an O vacancy near the interface of amorphous SiO2 on amorphous InGaZnO4, 5.6 Å into the amorphous SiO2 from interface 1 | r²SCAN (remark: one site in one model; one charge is only metastable; a lower state of another sort isn't counted; the same calculation in HSE06 missed its lab check) | ε(+2/+1) − E_VBM, a-InGaZnO4 2.42 eV